Calculated properties

1. gaseous GaF3(SMe2)⁺, doublet, in loosely held pieces, cation of: (dimethyl sulfide)trifluorogallium: ωB97X-D3(BJ) shortest Ga–F interatomic distance 1.714 angstrom, gallium–sulfur distance 4.405 angstrom
2. gaseous GaF3(thf)⁻, doublet, in loosely held pieces, anion of: trifluoro(tetrahydrofuran)gallium: ωB97X-D3(BJ) shortest Ga–F interatomic distance 1.828 angstrom, gallium–oxygen distance 5.141 angstrom
3. gaseous GaF3(NHMe2)⁺, doublet, in loosely held pieces, cation of: (dimethylamine)trifluorogallium: ωB97X-D3(BJ) shortest Ga–F interatomic distance 1.713 angstrom, gallium–nitrogen distance 4.491 angstrom